According to PET-MAD-S 1.6 (machine-learned potential), Tl2Na2PBr in P4mm has a formation energy of -0.58 eV/atom.
At the PET-OMAD-S (machine-learned potential) level, L12 Pd3Au in Pm-3m (+1% (110) biaxial strain) shows a volume of 15.3 Å³/atom.
At the LDA level, C54 TiSi2 in Fddd (-1% uniaxial strain along [001]) shows a density of states within about 0.2 eV of the Fermi level of 0.355 states/eV per atom.
At the PBE level, Cs2MnAs2 in Cmcm shows a lattice constant a of 7.352 Å, a lattice constant b of 16.41 Å and a lattice constant c of 5.843 Å.